Computed values

Experiment gives HgTe (phase not stated) a band gap of 0.0 eV (zero-gap material). GGA-PBEsol gives HgTe in P3221 a computed electronic band gap of 0.6 eV.
r2SCAN+rVV10 predicts that Rb2Mg2SbBi in P4mm has a computed electronic band gap of 1.1 eV.
GFN1-xTB (tight binding) gives WMoSSe3 in P3m1 (+0.8% uniaxial strain along [11-20]) a computed electronic band gap of 0.7 eV.
HSE06@PBE predicts that BaGe2O5 in P-1 has a computed electronic band gap of 3.9 eV.